Computed values

2H-WS2 in P63/mmc, No. 194, N_{S}-V_{W} complex by r2SCAN meta-GGA → binding energy (N_{S}× + V_{W}× -> (N_{S}–V_{W})×, energy released on pairing) -0.38 eV, binding energy (N_{S}′ + V_{W}× -> (N_{S}–V_{W})′, energy released on pairing) -0.27 eV, binding energy (N_{S}′ + V_{W}′ -> (N_{S}–V_{W})′′, energy released on pairing) -0.62 eV
CuAu-I ordered InGaAs2 in P-4m2, Sn on In's site next to Zn on Ga's site, an ordered alloy by HSE06 hybrid DFT → binding energy (E_F at the VBM, energy released on pairing) 0.28 eV, binding energy (E_F at midgap, energy released on pairing) 0.28 eV, binding energy (E_F at the CBM, energy released on pairing) 0.28 eV, binding energy (neutral pair from neutral constituents, energy released on pairing) 0.90 eV
β-Ga2O3 in C2/m, No. 12, C_{O}-Hf_{Ga} complex by r2SCAN meta-GGA (remark: the host may rearrange around C_O–Hf_Ga(+3); the host may rearrange around C_O(+2)) → binding energy (C_{O}•• + Hf_{Ga}• -> (C_{O}–Hf_{Ga})•••, energy released on pairing) -1.16 eV
α-Al2O3 in R-3c, No. 167, Cl_{O}-V_{O} complex by r2SCAN meta-GGA (remark: the host may rearrange around Cl_O–v_O(-1); the host may rearrange around Cl_O(-1)) → binding energy (Cl_{O}′ + V_{O}× -> (Cl_{O}–V_{O})′, energy released on pairing) 2.26 eV
α-quartz SiO2 in P3221, C on O's site next to Mg on Si's site by r2SCAN meta-GGA (remark: C_O–Mg_Si(+1) may not be converged) → binding energy (C_{O}•• + Mg_{Si}′ -> (C_{O}–Mg_{Si})•, energy released on pairing) 7.24 eV
zinc-blende ZnS, Ag_{Zn}-H_{i} complex by HSE06 hybrid DFT → binding energy (E_F at the VBM, energy released on pairing) 0.57 eV, binding energy (E_F at midgap, energy released on pairing) 1.12 eV, binding energy (E_F at the CBM, energy released on pairing) -0.49 eV, binding energy (neutral pair from neutral constituents, energy released on pairing) 3.25 eV
HfZrO4 in Pc, La on Hf's site next to Sc on Hf's site, an ordered alloy by PBE0 (remark: the host may rearrange around La_Hf–Sc_Hf(+1); the host may rearrange around La_Hf(+1)) → binding energy (La_{Hf}• + Sc_{Hf}× -> (La_{Hf}–Sc_{Hf})•, energy released on pairing) 1.00 eV
CaF2 in Fm-3m, No. 225, La_{Ca}-F_{i} complex by HSE06 hybrid DFT (remark: the host may rearrange around La_Ca–F_i(-2); the host may rearrange around La_Ca(-1)) → binding energy (La_{Ca}′ + F_{i}′ -> (La_{Ca}–F_{i})′′, energy released on pairing) -0.15 eV
InGaZnO4 in P2/m, No. 10, Al_{Zn}-Li_{Zn} complex, ordered arrangement of the alloy atoms by PBE0 → binding energy (Al_{Zn}• + Li_{Zn}× -> (Al_{Zn}–Li_{Zn})•, energy released on pairing) 0.09 eV, binding energy (Al_{Zn}• + Li_{Zn}′ -> (Al_{Zn}–Li_{Zn})×, energy released on pairing) 0.47 eV
ferroelectric orthorhombic HfO2, F_{O}-H_{i} complex by r2SCAN meta-GGA → binding energy (F_{O}• + H_{i}• -> (F_{O}–H_{i})••, energy released on pairing) -0.10 eV, binding energy (F_{O}• + H_{i}′ -> (F_{O}–H_{i})×, energy released on pairing) 0.39 eV, binding energy (F_{O}′ + H_{i}′ -> (F_{O}–H_{i})′′, energy released on pairing) 0.74 eV
diamond cubic Si in Fd-3m, B on Si's site next to interstitial C by HSE06 hybrid DFT → binding energy (B_{Si}′ + C_{i}• + h⁺ -> (B_{Si}–C_{i})•, energy released on pairing) 1.97 eV, binding energy (B_{Si}′ + C_{i}• -> (B_{Si}–C_{i})×, energy released on pairing) 1.82 eV, binding energy (B_{Si}′ + C_{i}× -> (B_{Si}–C_{i})′, energy released on pairing) 1.02 eV
4H-SiC in P63mc, S on C's site next to Sc on Si's site by r2SCAN meta-GGA → binding energy (S_{C}•• + Sc_{Si}′ -> (S_{C}–Sc_{Si})•, energy released on pairing) 1.53 eV
cubic Y2O3 in Ia-3, No. 206, Hf_{Y}-N_{O} complex by PBE0 (remark: Hf_Y–N_O(+5) may not be converged) → binding energy (Hf_{Y}• + N_{O}•••• -> (Hf_{Y}–N_{O})•••••, energy released on pairing) -0.94 eV
Si2N2O in Cmc21, No. 36, Al_{Si}-P_{Si} complex by HSE06 hybrid DFT (remark: some electrons of P_Si(-3) may be the host's own) → binding energy (E_F at the CBM, energy released on pairing) -1.56 eV
zinc-blende GaAs, C_{As}-V_{As} complex by HSE06 hybrid DFT (remark: v_As can rearrange into a lower defect) → binding energy (C_{As}′ + V_{As}••• -> (C_{As}–V_{As})••, energy released on pairing) 0.95 eV, binding energy (C_{As}′ + V_{As}• -> (C_{As}–V_{As})×, energy released on pairing) 0.52 eV, binding energy (C_{As}′ + V_{As}′ -> (C_{As}–V_{As})′′, energy released on pairing) -0.17 eV
zinc-blende Si0.5Ge0.5, V_{Ge}-V_{Ge} complex, ordered arrangement of the alloy atoms by HSE06 hybrid DFT (remark: v_Ge–v_Ge(0) can rearrange into a lower defect; v_Ge(0) can rearrange into a lower defect) → binding energy (E_F at the VBM, energy released on pairing) 1.60 eV, binding energy (neutral pair from neutral constituents, energy released on pairing) 1.60 eV